Computed values

Formula; Space group; Case; Method; Remark; Result
InAlP2; P-4m2, #115; substitutional calcium on the aluminum site; r2SCAN; -; "no. of unpaired electrons for defect charge 0 1; no. of unpaired electrons for defect charge -1 0.0"
fluorinated rutile SnO2(110), with 9.3 F per nm²; -; reaction Sn(C2H5)3* + F* + Zn(C2H5)2(g) → Sn(C2H5)4* + ZnF(C2H5)(g) at a top Sn atom (originally bonded to 5 O and 1 F), 1.29 nm² cell; RPBE//r2SCAN+rVV10; "not checked against measurements; a state may be metastable; sensitive to the slab's thickness"; reaction energy ΔE for taking up the ligand 0.83 eV
hexagonal MoSi2(10-11), Si termination, with O in a subsurface interstitial site; -; the most weakly bound atom of an adsorbed layer of 9.8 O atoms/nm² (7 per cell), with the others left on the surface, most stable site up to 2.15 Å deep; rev-vdW-DF2; "the layer reconstructs the surface, and other reconstructions may be lower; a whole plane shifted sideways, so it may depend on the slab's size; metastable, as a structure with a displaced host atom lies lower"; "wavenumber ν̃ of the lowest of three localised oxygen vibrations in a static lattice 309 cm⁻¹; second lowest of the three O normal-mode frequencies in a rigid host 617 cm⁻¹; highest of the three O normal-mode frequencies in a rigid host 787 cm⁻¹"
amorphous oxide of Ga and Zn in the atomic ratio 5:1; -; "Ga atom (bonded to 4 O; 2.93 Å from the defect) at an O vacancy holding one H (charge -1; as H on metal; the missing O was bonded to 3 Ga; nearest metals Ga at 1.9 Å, Ga at 2.0 Å, Ga at 2.5 Å, Ga at 2.9 Å and Zn at 3.0 Å)"; r2SCAN; "such values missed their lab check; a learned potential made the glass; metals trap two of the electrons; includes a lasting rearrangement of the glass"; "⁷¹Ga C_Q 11.6 MHz; quadrupolar asymmetry parameter ηQ 0.47"
slab of Ge(100)-(2×1) with one OH and one H bonded to every dimer, OH lining one side of the row and H the other; -; etch step (*Ge)2(*GeH)Ge(OH) + HF(g) + HF(g) → (*Ge)2(*GeH)GeF + HF(g) + H2O(g) (HF replacing OH, with a second HF as the proton's relay), at the Ge that starts bonded to O at 1.80, Ge at 2.44, Ge at 2.45 and Ge at 2.52 Å, whose 1.80 Å bond breaks, 1.28 nm² cell; transition-state theory on HSE06-D3(BJ)//r2SCAN+rVV10 with a ωB97M-V cluster correction; "r2SCAN+rVV10 missed its lab check on barriers; the products lie above the transition state"; "log10 k (k in s⁻¹, reaction from the adsorbed state, 25 °C) 1.3; log10 k (k in s⁻¹, reaction from the adsorbed state, 250 °C) 6.4; log10 k (k in s⁻¹, reaction from the adsorbed state, 600 °C) 9.2"
borophosphosilicate glass with three B and two P to 14 Si (modelled as Si28B6P4O75); -; reaction P-O + CH3OH → P-OCH3 + H-O of one molecule with one P-O bond, at one 1.59 Å bond picked as typical, with the attacked P bonded to 4 O, and the leaving O to 1 P and 1 Si at an angle of 129° to the bond; r2SCAN+rVV10; "this method missed its lab check on reaction energies; the glass is a bond-switching model"; "Gibbs free energy of reaction at 25 °C with each gas at 1 bar 0.59 eV; Gibbs free energy of reaction at 400 °C with each gas at 1 bar 1.28 eV; Gibbs free energy of reaction at 900 °C with each gas at 1 bar 2.13 eV"
an extra O atom in amorphous Ta4N5; -; mean over cells, no tunneling; r2SCAN + harmonic transition-state theory; "not checked against measurements; a most stable site has a host atom moved to another place, and a lower one may have been missed; a lower path may have been missed; for H in metallic glasses such barriers are mostly above the measured ones; a learned potential made the glass; may be off by several orders of magnitude"; "log₁₀(D/m² s⁻¹) at 25 °C -65.9; log₁₀(D/m² s⁻¹) at 100 °C -54.0; log₁₀(D/m² s⁻¹) at 400 °C -33.0"
reaction Pt(acac)* + O* → Pt* + CH3C(O)2CHC(CH3)O* on Pt(111); -; acac: acetylacetonate; harmonic transition-state theory on rev-vdW-DF2; "this method missed its lab check on barriers; the path may rise further; the barrier may be too low, as DFT didn't follow the whole path; only an estimate, as no saddle converged"; "log10 of the forward rate coefficient in s⁻¹ per surface site at 200 °C, for unit coverages of the reactants -6.6; log10 of the forward rate coefficient in s⁻¹ per surface site at 300 °C, for unit coverages of the reactants -3.4; log10 of the forward rate coefficient in s⁻¹ per surface site at 400 °C, for unit coverages of the reactants -1.3; log10(k_rev/s⁻¹) at 300 °C, per site at unit coverages 5.3"